Computed values

formula; symmetry; method; result
BaNi2SbAs; P4/nmm; DFT-r2SCAN; "intensity reflection coefficient at 450 nm 31 %; intensity reflection coefficient at 550 nm 32 %; intensity reflection coefficient at 633 nm 45 %; intensity reflection coefficient at 650 nm 47 %"
VFeIrGa; F-43m; r2SCAN+SOC; "magnetocrystalline anisotropy constant -4.52 MJ/m³; E_MCA -1.5 meV per magnetic atom"
YNi3ZnAl; P2/m, no. 10; DFT-r2SCAN; DOS(EF) 0.58 per eV per atom
La2Pd4Pt3; Fmmm; DFT-r2SCAN; average volume per atom 19 Å3/atom
Y3Mg3Ag2Ga; P-62m, no. 189; DFT-r2SCAN; "average Bader volume of Y 18.6 Å^3; average Bader volume of Mg 9.1 Å^3; average Bader volume of Ag 41.0 Å^3; average Bader volume of Ga 44.5 Å^3"
Ti12CoGa3; Pmm2, no. 25; DFT-r2SCAN; average volume per atom 16 Å3/atom
Sr2Cu3Ga5; P-4m2, no. 115; DFT-r2SCAN; "intensity reflection coefficient at 450 nm 58 %; intensity reflection coefficient at 550 nm 62 %; intensity reflection coefficient at 633 nm 65 %; intensity reflection coefficient at 650 nm 66 %"
Hf3Rh2Cu; P4/mmm, no. 123; DFT-r2SCAN; "bare plasma frequency ωpl 4.66 eV; Fermi velocity vF (rms) 4.52 ×10⁵ m/s; resistivity–mean free path product (ρλ) 11.1 ×10⁻¹⁶ Ω m²; minimum plasma frequency 2.34 eV; largest intraband plasma frequency 5.46 eV; product of bulk resistivity and mean free path (ρ0λ) along the optimal axis 8.11 ×10⁻¹⁶ Ω m²"